DFT results

SiCl₂(CH₃)₂* dissociation into SiCl₂CH₃* and CH₃* on W(110) / r2SCAN+rVV10//rev-vdW-DF2 (remark: not checked against measurements) / reaction energy for separately adsorbed reactants and products -1.79 eV
H-covered Si(001)-(2×1) with rebonded SB step edges, apart from the reacting sites, reaction SbH3(g) → SbH2* + H* (dissociative adsorption) at two neighbouring rebonded atoms at a step's foot (bare Si and bare Si), A = 4.73 nm² per surface cell / r2SCAN+rVV10 (remark: not checked against measurements) / ΔE_rxn from the separated reactants to the product -2.86 eV
amorphous SiO2 with 4.1 OH per nm², reaction [C2H3O2]* + Mo(NtBu)2(NMe2)2 → NMe2* + [C2H3O2]Mo(NtBu)2(NMe2) (Mo(NtBu)2(NMe2)2 = bis(tert-butylimido)bis(dimethylamido)molybdenum) at a full inhibitor layer of acetic acid (bound by AcOH + OH* → C2H3O2* + H2O; 3.4 per nm²), less one molecule per cell,, 1.45 nm² cell / rev-vdW-DF2//r2SCAN+rVV10 (remark: not checked against measurements; one patch of a glass that a learned potential made; the slab has a lower form) / reaction energy from the separated reactants to the adsorbed products -0.89 eV
scission of surface-bound CCN into surface-bound CN and a carbon adatom on Ru(0001) / RPBE//rev-vdW-DF2 (remark: not checked against measurements) / reaction energy for separately adsorbed reactants and products -0.34 eV
elementary step SiBrI* + * → SiBr* + I* on tetragonal WSi₂(112) with Si termination / RPBE//rev-vdW-DF2 (remark: not checked against measurements) / reaction energy for separately adsorbed reactants and products -0.44 eV
the reaction cyclo[CH2CH2CH2CH2CH2CH2CH2CH2]* → cyclo[CH2CH2CH2CH2CH2CH2CH2CH]* + H* on Rh(211) / RPBE//rev-vdW-DF2 (remark: not checked against measurements) / reaction energy for separately adsorbed reactants and products 0.00 eV
the reaction CuCl* → Cu* + Cl* on Cu(111) / r2SCAN+rVV10//rev-vdW-DF2 (remark: this method puts whole depositions too far uphill) / reaction energy for separately adsorbed reactants and products 0.04 eV
the reaction ScI* → Sc* + I* on Al/Sc-terminated Al3Sc(111) precovered with 13.8 Al per nm², 1.16 nm² cell / r2SCAN+rVV10//rev-vdW-DF2 (remark: this method puts whole depositions too far uphill) / reaction energy for separately adsorbed reactants and products 1.12 eV